At the MACE-MPA-0 (machine-learned potential) level, HgMg4S2Te3 [R3m] shows a B0 of 41 GPa.
At the rev-vdW-DF2 level, BaSbSi [P-6m2] shows a B0 of 36 GPa.
According to PET-OMat-S (machine-learned potential), AlB3Sb2As2 [Cm] has a B0 of 87 GPa.
At the SevenNet-l3i5 (machine-learned potential) level, K3BiF6 [R3] shows a B0 of 27 GPa.
At the SevenNet-0 (machine-learned potential) level, Cd3BeN2O [P4/mmm] shows a B0 of 118 GPa.
At the PET-OMat-S (machine-learned potential) level, ScPdGa5 [P4/mmm] shows a B0 of 80 GPa.
According to PBEsol, Ta4ZrRh [P4/mmm] has a B0 of 188 GPa.
At the PBEsol level, Ba3Sc4O9 [R-3m] shows a B0 of 130 GPa.
According to PET-OMat-S (machine-learned potential), TaPtZn2 [P4mm] has a B0 of 140 GPa.
At the PET-OMat-S (machine-learned potential) level, NbRh2Cu [P4/mmm] shows a B0 of 213 GPa.
At the PBEsol level, Cu2Sn2AsBiSb2 [C2] shows a B0 of 44 GPa.
At the PET-OMAD-S (machine-learned potential) level, Sc3Sb2S [Immm] shows a B0 of 79 GPa.
According to HSE06, CaLaRh2 [Fm-3m] has a B0 of 83 GPa.
According to PBEsol, Cs2Rb2Au2HCl [P2/m] has a B0 of 11 GPa.
At the PBEsol level, MgSc2B6 [P6/mmm] shows a B0 of 184 GPa.
According to MACE-MPA-0+D3(BJ) (machine-learned potential), strontium thioaluminate [I422] has a B0 of 44 GPa.